DFT results

formula & space group & system & experimental value & theory & theoretical band gap E$_g$ [eV] \\
\hline
monoclinic Ir$_4$Co$_4$RhNb$_3$ & P2/m, No. 10 & - & - & r2SCAN & 0.00 \\
InAlP2 & P3m1 & on the lattice of InAlAs2 & Al0.5In0.5P (alloy, F-43m): smallest direct gap = 2.61 eV (film, 6e+17 carriers per cm³, p-type cladding layer in laser structure, photoreflectance) & HSE06 & 1.76 \\